Computed values

formula, space group, measured, functional, result
Ba2Pb, #225, -, r²SCAN, crystallographic density D_x 5.24 g/cc; decomposition energy ΔE_d (compound minus competing phases) 53 meV per atom; atomization energy per atom 2.99 eV/atom
Mo2Re2N, R-3m, -, vdW-DF-cx, crystallographic density D_x 14.83 g/cc; decomposition energy ΔE_d (compound minus competing phases) 59 meV per atom; density of states at the Fermi energy 0.57 per eV per atom
Sr7LaBi6Br2, #8, -, r²SCAN+rVV10, crystallographic density D_x 6.07 g/cc; decomposition energy ΔE_d (compound minus competing phases) 90 meV per atom; atomization energy per atom 3.55 eV/atom; density of states at the Fermi energy 0.36 per eV per atom
Te5S, #5, -, r²SCAN+rVV10, crystallographic density D_x 5.75 g/cc; decomposition energy ΔE_d (compound minus competing phases) 14 meV per atom; atomization energy per atom 2.59 eV/atom
Sr3Ag8TiNb3O13, #5, -, r²SCAN+rVV10, crystallographic density D_x 6.82 g/cc; decomposition energy ΔE_d (compound minus competing phases) 48 meV per atom; atomization energy per atom 5.59 eV/atom; density of states at the Fermi energy 0.09 per eV per atom
TlBiS4, #54, -, r²SCAN+rVV10, crystallographic density D_x 6.16 g/cc; decomposition energy ΔE_d (compound minus competing phases) 41 meV per atom; atomization energy per atom 3.14 eV/atom
NiGe2, #225, -, GGA-PBEsol, crystallographic density D_x 7.44 g/cc; decomposition energy ΔE_d (compound minus competing phases) 16 meV per atom; density of states at the Fermi energy 0.36 per eV per atom
SrZn2(AsO4)2, #14, -, r²SCAN, crystallographic density D_x 4.24 g/cc; decomposition energy ΔE_d (compound minus competing phases) -23 meV per atom; atomization energy per atom 4.44 eV/atom
HfTi5O6, #189, -, r²SCAN, crystallographic density D_x 6.72 g/cc; decomposition energy ΔE_d (compound minus competing phases) 61 meV per atom; atomization energy per atom 6.69 eV/atom; density of states at the Fermi energy 0.08 per eV per atom
TlCu3In6SnSe13, R3, -, r²SCAN+rVV10, crystallographic density D_x 5.71 g/cc; atomization energy per atom 3.43 eV/atom
Zn3ZrSb8O17, #1, -, r²SCAN+rVV10, crystallographic density D_x 5.84 g/cc; decomposition energy ΔE_d (compound minus competing phases) 51 meV per atom; atomization energy per atom 4.51 eV/atom
TiRhPt6BeSi, Cmmm, -, r²SCAN, crystallographic density D_x 15.76 g/cc; decomposition energy ΔE_d (compound minus competing phases) 49 meV per atom; atomization energy per atom 6.01 eV/atom; density of states at the Fermi energy 0.49 per eV per atom
Zr3TiN4, I4/mmm, -, r²SCAN, crystallographic density D_x 6.81 g/cc; decomposition energy ΔE_d (compound minus competing phases) 60 meV per atom; atomization energy per atom 7.00 eV/atom; density of states at the Fermi energy 0.38 per eV per atom
ScTeSe4, #12, -, vdW-DF3-opt2, crystallographic density D_x 5.28 g/cc; decomposition energy ΔE_d (compound minus competing phases) 104 meV per atom; density of states at the Fermi energy 0.49 per eV per atom
rhombohedral SnTe, -, "SnTe (Fm-3m): cohesive energy 568 kJ/mol, or 2.94 eV per atom (heats of formation); SnTe (cubic, Fm-3m): density 6.445 g/cm³ (298 K)", r²SCAN, crystallographic density D_x 6.22 g/cc; decomposition energy ΔE_d (compound minus competing phases) -37 meV per atom; atomization energy per atom 3.03 eV/atom
WBO3, #15, -, r²SCAN, crystallographic density D_x 9.36 g/cc; decomposition energy ΔE_d (compound minus competing phases) 113 meV per atom; atomization energy per atom 6.64 eV/atom; density of states at the Fermi energy 0.07 per eV per atom